DFT (PBE) predicts that TiSiC2 [P63mc] (at the lattice parameters of NbSiC2) has a computed band-gap energy of 1.16 eV.